[r2SCAN] Pd3In2P (space group Cmcm): heat of formation = -0.5 eV per atom